Computed values

With HSE06 ΔSCF on r2SCAN+rVV10 geometries, we obtain for a surface N atom (bonded to 2 H and 2 Si; donating 2 H bonds to N; 1.4 Å below the adsorbate-free surface's top heavy atom) beside the adsorbed product of the step N-H* + TaCl5 → N-TaCl4* + HCl on (0001)-oriented β-Si3N4 with surface concentrations of 6.0 × 10¹⁴ NH2/cm² and 6.0 × 10¹⁴ NH/cm² (adsorbed at an areal density of 0.67/nm²) (remark: its lab check passed, but had no case like this; the product may have lower forms) a N 1s binding energy (referenced to the vacuum level of the adsorbate-free surface, calibrated to one measured line) of 403.06 eV and a ΔBE(N 1s) vs. the substrate peak of 2.63 eV.

With PBEsol ΔSCF on r2SCAN+rVV10 geometries, we obtain for an N atom (bonded to 2 C and Zr, and to Hf of the surface; N-C 1.46 to 1.47 Å, N-Zr 2.30 Å, N-surface Hf 2.30 Å) of intact adsorbed ZrCp(NMe2)3 on pristine (-111) facet of m-HfO2 (adsorbed at an areal density of 0.76/nm²) (remark: its lab check passed, but had no case like this) a N 1s binding energy (referenced to the vacuum level of the adsorbate-free surface, calibrated to one measured line) of 403.07 eV.